Computed values

Formula, Space group, System, Functional, Remark, Result
Nd-doped polar orthorhombic HfO₂ (Pca2₁) with Nd on 6.25% of cation sites and charge-compensating vacancies on 1.56% of O sites, -, "(001) film at 0% biaxial strain, one quasi-random Hf30Nd2O63 cell, uniform polarization reversal with oxygen crossing the cation planes, through Pbcm", r²SCAN+rVV10, this method missed its lab check; real films switch at far lower fields, "ideal coercive field from the steepest point of the switching energy profile, forward 18.2 MV/cm; theoretical intrinsic coercivity from the steepest slope of the polarization-reversal path, backward 17.7 MV/cm"
gaseous MoMe6, -, name: hexamethylmolybdenum, binary-encounter-Bethe (BEB) theory on G0W0 levels//ωB97X-D3(BJ), not checked against measurements, total electron-impact ionization cross section at 70 eV 27.4 Å²; total electron-impact ionization cross section at 100 eV 26.3 Å²; total electron-impact ionization cross section at 200 eV 20.4 Å²; total electron-impact ionization cross section at 500 eV 11.7 Å²; total electron-impact ionization cross section at 1000 eV 7.06 Å²
unpassivated InP(110) surface, -, "etch step *InBr + Br2(g) → *InBr-Br + Br (on 1 P), where Br is shared with In (Br2 splitting its Br-Br bond; once the site has reacted with 1 Br2), 1.47 nm² cell", r²SCAN+rVV10, -, zero-point energy correction to the pre-reaction adsorption energy 0.02 eV; ZPE correction to the reaction energy (separated reactants → product) 0.01 eV
ordered In₀.₂₅Al₀.₇₅As, No. 215, "W interstitial, an ordered alloy", HSE06, a lower state may be missing; a charge may not be stable; this method missed its lab check, q_max (stable charge states) 3 e
"AlEt3 adsorbed on fluorinated bixbyite Y2O3(111), with 3.1 bridging F per nm²", -, "coverage 0.52 per nm², intact", r²SCAN+rVV10, -, "surface preparation energy (distortion to the adsorption geometry) 0.34 eV; adsorbate strain energy (distortion/interaction analysis) 0.72 eV; interaction term of the adsorption energy, with adsorbate and surface in their deformed geometries -3.79 eV; nonlocal dispersion contribution to the adsorption energy -0.59 eV"
amorphous gallium-zinc oxide (1:1 Ga:Zn), -, "Zn atom (bonded to 4 O; 2.99 Å from the defect) at an O vacancy holding one H (charge -1; as H on metal; the missing O was bonded to 2 Ga and 1 Zn; nearest metals Ga at 1.8 Å, Ga at 1.8 Å, Zn at 2.4 Å, Zn at 3.0 Å and Zn at 3.3 Å)", HSE06 on r²SCAN geometries, such values missed their lab check; a learned potential made the glass; metals trap two of the electrons, nuclear quadrupole coupling constant C_Q of ⁶⁷Zn 19.3 MHz
Ni₃Si in the amorphous state, -, "melt-quenched, begun with parallel moments, atoms at rest, two spin channels in parallel", r²SCAN + Kubo-Greenwood on PBEsol geometries, the same calculation in PBEsol missed its lab check on glasses; spin mixing could raise it; one sample is partly crystalline; this functional tends to overestimate metals' moments; a learned potential made the glass, residual dc resistivity 92.7 uOhm cm
gas-phase protolysis Ru(dmpd)2 + HI → Ru(dmpd)I + Hdmpd, -, "Hdmpd: 2,4-dimethyl-1,3-pentadiene, dmpd: 2,4-dimethylpentadienyl", ωB97X-D3(BJ), -, "ΔS_TS (298 K, 1 bar, singlet, step 1 of 2, vs. separated reactants) -150.5 J/(mol K); ZPE correction to the TS enthalpy relative to the isolated reactants (singlet surface, step 1 of 2) 4.5 kJ mol⁻¹"
Co(CO)₄ adsorbed on the CH₃-precovered Si-terminated CoSi₂(111) surface (5.4 CH₃/nm²), -, 1.12 nm² cell, optB88-vdW//rev-vdW-DF2, the same calculation in rev-vdW-DF2 missed its lab check on clean surfaces; the surface itself rearranges, adsorbate binding energy (negative = attractive) -2.06 eV; coverage-induced change in adsorption energy from the clean surface (positive if weaker) -0.25 eV
bare Mo(110), -, "band of the rock of CH3 bonded to three Mo (mixed with the torsion of CH3 bonded to three Mo; the lower in wavenumber of 2 such; one mode per cell) at the reacting site after the step AlMe3 → AlMe2* + Me*, 1.1 nm² cell", rev-vdW-DF2, not checked against measurements; the product may have lower forms, I_IR per cell (E ⊥ surface) 0.0 km/mol
beta-Si₃N₄, -, "defect pair of Al on the Si site and Al on the Si site, charge -1, spin 1/2, about Cs symmetry, nucleus: Si with 4 N at 1.69 to 1.75 Å, 3.43 Å from the atom with the most spin, mean of 4 alike", PBEsol on HSE06 geometries, -, spin-up minus spin-down electron count in the atom's Voronoi cell 0.001 electrons
"aqueous In(OH)F(H₂O)-OIn(OH)₂(H₂O) + H₂O₂ reaction (In–O cleaved, etchant O–O bond preserved, In₂O₃ cluster model)", -, "3 further explicit waters, etchant at 1 mol/L, a path on which the metal first binds the new group", ωB97M-V/C-PCM//B3LYP-D4, "this method missed its lab check; includes the metal's uptake of water; the metal may hold too few waters; forms with a further bridge, which can be much lower, were left out", Gibbs free energy of the reactant complex relative to the separated reactants at 25 °C -86.6 kJ mol⁻¹; Gibbs free energy of the first transition state (In-O bond formation) relative to the separated reactants at 25 °C -64.9 kJ mol⁻¹; Gibbs energy with respect to the infinitely separated reactants of the intermediate with the bond intact and a new group other than water coordinated to the metal at 25 °C -87.2 kJ mol⁻¹; G(TS2) − G(separated reactants) for the In–O bond-breaking step at 25 °C -41.8 kJ mol⁻¹; free energy of the product complex with respect to the isolated reactants at 25 °C -59.0 kJ mol⁻¹
reaction Rh(Cp)* → Rh(cyclo[CCHCHCHCH])* + H* on Rh(100), -, -, rev-vdW-DF2, "this method puts whole depositions too far uphill; an adsorbate's ring lies on the surface, and has nearly left its metal", "reaction energy E_rxn, non-interacting separate adsorbates -0.11 eV"
complexation of aqueous [ReO₃(OH)(H₂O)] by C₂H₄O₂ to form [ReO₃(C₂H₄O₂)(OH)] with loss of H₂O, -, "ligand, in any protonation state: acetate", PBE0-D3(BJ)/SMD//B3LYP-D4 with 12 explicit outer waters, "not checked against measurements, and ωB97M-V/SMD's mean absolute error on binding constants is 2.5 log units; a species may have a lower form", logarithm of the equilibrium constant (log_10 K) at 25 °C -2.6
amorphous In-Ga-Zn-O (In:Ga:Zn = 1:4:1), -, "Zn atom (bonded to 5 O; to 4 O without the defect; 2.94 Å from the defect) at interstitial H (charge +1; as a hydroxyl; nearest metals Zn at 2.4 Å, In at 2.7 Å, In at 2.8 Å, Zn at 2.9 Å and Ga at 3.2 Å)", r2SCAN, such values missed their lab check; a learned potential made the glass, nuclear quadrupole coupling constant C_Q of ⁶⁷Zn 33.4 MHz; electric-field-gradient (EFG) asymmetry η 0.46
W, No. 229, "freestanding 1.12 nm thick membrane with (110) surface orientation, made, 5 atomic layers, with 7 F atoms/nm² adsorbed in an ordered layer on the top face, 300 K, current along [1-1-1]", r2SCAN, not checked against measurements, width-normalised ballistic conductance for a chemical potential shift of -0.2 eV 13.2 G₀/nm; width-normalised ballistic conductance for a chemical potential shift of -0.1 eV 13.0 G₀/nm; width-normalised ballistic conductance for a chemical potential shift of +0.1 eV 14.3 G₀/nm; width-normalised ballistic conductance for a chemical potential shift of +0.2 eV 14.7 G₀/nm